- HfSiP in P4/nmm: r²SCAN field gradient Vzz (P) 2.32 ×10²¹ V/m², field gradient's asymmetry (P) 0.00
- Al3Zn3Sc2 in Pmmm: r²SCAN field gradient Vzz (Sc) 0.01 ×10²¹ V/m²
- Ir2MnAl in P4/mmm: r²SCAN field gradient Vzz (Mn) -1.89 ×10²¹ V/m², field gradient's asymmetry (Mn) 0.00, quadrupole coupling size (Mn) 15.0 MHz, highest NQR line (Mn) 4.51 MHz, field gradient Vzz (Al) 0.46 ×10²¹ V/m², field gradient's asymmetry (Al) 0.00
- AlV2Ti2 in I4/mmm: r²SCAN field gradient Vzz (Ti) 0.94 ×10²¹ V/m², field gradient's asymmetry (Ti) 0.35, quadrupole coupling size (Ti) 5.60 MHz, highest NQR line (Ti) 1.18 MHz, field gradient Vzz (V) 1.82 ×10²¹ V/m², field gradient's asymmetry (V) 0.27
- Fr2LiGdBr6 in Fm-3m: r2SCAN+rVV10 field gradient Vzz (Fr) 0.00 ×10²¹ V/m², field gradient Vzz (Li) 0.00 ×10²¹ V/m², field gradient Vzz (Gd) 0.00 ×10²¹ V/m², field gradient Vzz (Br) 9.41 ×10²¹ V/m², field gradient's asymmetry (Br) 0.00, quadrupole coupling size (Br) 70.3 MHz
- In2Pd3Ba in P6/mmm: r²SCAN field gradient Vzz (Ba) 7.99 ×10²¹ V/m², field gradient's asymmetry (Ba) 0.00, quadrupole coupling size (Ba) 45.6 MHz, highest NQR line (Ba) 22.8 MHz, field gradient Vzz (Pd) 5.41 ×10²¹ V/m², field gradient's asymmetry (Pd) 0.81
- LaPd6Au in P4/mmm: r²SCAN field gradient Vzz (La) -0.82 ×10²¹ V/m², field gradient's asymmetry (La) 0.00, quadrupole coupling size (La) 4.10 MHz, highest NQR line (La) 0.878 MHz
- Ba2MnHfO6 in Fm-3m: r2SCAN+U field gradient Vzz (Ba) 0.006 ×10²¹ V/m², field gradient's asymmetry (Ba) 0.00, quadrupole coupling size (Ba) 0.035 MHz, highest NQR line (Ba) 0.018 MHz, field gradient Vzz (Mn) 0.031 ×10²¹ V/m², field gradient's asymmetry (Mn) 0.00
- In6Cu6Y in Immm: r²SCAN field gradient Vzz (Y) -0.93 ×10²¹ V/m², field gradient's asymmetry (Y) 0.00
- SnZn3Pt4La2 in P-4m2: r²SCAN field gradient Vzz (La) 4.01 ×10²¹ V/m², field gradient's asymmetry (La) 0.39, quadrupole coupling size (La) 20.0 MHz, highest NQR line (La) 4.22 MHz, field gradient Vzz (Sn) -4.77 ×10²¹ V/m², field gradient's asymmetry (Sn) 0.00
- Pt8MgY3 in R3m: r²SCAN field gradient Vzz (Mg) -0.36 ×10²¹ V/m², field gradient's asymmetry (Mg) 0.00, quadrupole coupling size (Mg) 1.72 MHz, highest NQR line (Mg) 0.515 MHz
- Co2Sr2Ge2N in C2/m: r²SCAN field gradient Vzz (N) -1.80 ×10²¹ V/m², field gradient's asymmetry (N) 0.19, quadrupole coupling size (N) 0.891 MHz, highest NQR line (N) 0.710 MHz